First-principles data

LDA gives a 180°-twisted (antiparallel) GeI2 bilayer whose stacking slides from AbC AcB to AbC BaC (stacking written from the bottom layer up, anion sites capitalized) (remark: not checked against measurements) a 2D elastic coefficient C11 for an individual layer of 28.2 N/m and a 2D elastic coefficient C12 for an individual layer of 7.1 N/m. LDA gives a bilayer of MoSSe (S-Mo-Se from the bottom) on MoSSe (Se-Mo-S from the bottom) sliding from AbA BcB to AbA CaC stacking (at -2% biaxial strain, sites lettered from the bottom, anions in capitals) (remark: not checked against measurements) a 2D elastic coefficient C11 for an individual layer of 157.3 N/m and a 2D elastic coefficient C12 for an individual layer of 32.6 N/m.